First-principles data

1. Pb3Sn3Se2Te4 [C2/m], (010) biaxial strain, ε∥ = +3%, ε⊥ = 0: r2SCAN meta-GGA E_strain 13.33 meV per atom, mean in-plane stress (negative in compression) 2.004 GPa
2. ScNi4Au [F-43m], uniaxial strain ε = +2.4% along [111]: PET-MAD-S 1.6 (machine-learned potential) E_strain 4.734 meV per atom, uniaxial stress (+ tensile, − compressive) 4.873 GPa
3. Ag2HgGeTe4 [I-4], (001)-plane biaxial strain: +0.75%: r²SCAN+D3(BJ)+SOC E_strain 0.393 meV per atom, mean in-plane stress (negative in compression) 0.268 GPa
4. wurtzite AlN [P63mc], -1% uniaxial strain along [0001]: PBEsol+D3(BJ) E_strain 1.080 meV per atom, uniaxial stress (+ tensile, − compressive) -2.943 GPa